Simulation summary

Calculations on monoclinic lead(II) sulfide [C2/m, no. 12] with r²SCAN yield an electron effective mass of 0.37 electron masses. Experimentally, PbS (Fm-3m) has an electron mass of 0.1 m_e.

With r2SCAN+rVV10, from the optical spectrum, we obtain for hexagonal Sr-Ga-Sn compound SrGaSn [P63/mmc, no. 194] (wavelength: 633, thickness: 10) a plasma energy of the free electrons of 1.89 eV.

Calculations on rhombohedral Cs2Cd6As5 (cesium cadmium arsenide) [R3m, no. 160] with r2SCAN, from the Fermi surface yield a mean plasma frequency of 1.49 eV.

Calculations on orthorhombic SrNiSi (strontium nickel silicide) [Pnma, no. 62] with r2SCAN+rVV10 yield a magnetic moment of 0.00 μB per atom.